Computed values

We ran rev-vdW-DF2 on the OH adsorbate on Rh(211) and found that its shortest bond from adsorbate O to surface Rh is 2.07 Å and its O-H bond length within the adsorbate is 0.98 Å.